## bixbyite indium(III) oxide, Te_{O} defect, charge +1, spin 1/2, about C1 symmetry, nucleus: Te with 1 O at 2.25 Å and 4 In at 2.55 to 3.06 Å, part of the defect and with the most spin
DFT-HSE06 results
remark: this charge is never the stable one; the isotropic part lacks core polarization; in a test radical the isotropic part was over 25% off the all-electron value
smallest-magnitude principal value of the ¹²⁵Te hyperfine tensor: -1297 MHz
second-largest-magnitude principal hyperfine constant of ¹²⁵Te: -1302 MHz
largest-magnitude principal value of the ¹²⁵Te hyperfine tensor: -2508 MHz